Simulation summary

We ran PBEsol on HSE06 geometries on a substitutional rhenium impurity at the gallium site (Re_Ga) in InGaZnO4 (P2/m) (spin-1 center with charge +2 and pseudo-Cs symmetry, Ga/Zn row-ordered model) and found that its net unpaired spin on all gallium atoms combined is 0.02 electrons, its net unpaired spin on all indium atoms combined is 0.03 electrons, its net unpaired spin on all oxygen atoms combined is 0.63 electrons, its net unpaired spin on all rhenium atoms combined is 1.30 electrons and its net unpaired spin on all zinc atoms combined is 0.02 electrons. When Mn on Ga's site next to interstitial H in wurtzite GaN (P63mc) (charge +1, spin 2, about Cs symmetry) is calculated with DD-PBE0 on HSE06 geometries, the net unpaired spin on all gallium atoms combined is 0.09 electrons, the net unpaired spin on all hydrogen atoms combined is 0.09 electrons, the net unpaired spin on all manganese atoms combined is 3.64 electrons and the net unpaired spin on all nitrogen atoms combined is 0.19 electrons. We ran HSE06 hybrid DFT on a substitutional niobium impurity at the gallium site (Nb_Ga) in beta-Ga2O3 (C2/m) (S = 1/2 center of charge +1 and roughly Cs symmetry, on the Ga site coordinated by 6 O at 2.00 Å on average) and found that its net unpaired spin on all gallium atoms combined is 0.04 electrons, its net unpaired spin on all niobium atoms combined is 0.79 electrons and its net unpaired spin on all oxygen atoms combined is 0.17 electrons. When Ga on Si's site next to interstitial K in α-quartz SiO2 (P3221) (charge +1, spin 1/2, about C1 symmetry) is calculated with DD-PBE0 on HSE06 geometries (remark: HSE06, which gave the structure, may spread the hole too far), the net unpaired spin on all gallium atoms combined is -0.01 electrons, the net unpaired spin on all potassium atoms combined is 0.00 electrons, the net unpaired spin on all oxygen atoms combined is 1.02 electrons and the net unpaired spin on all silicon atoms combined is -0.01 electrons.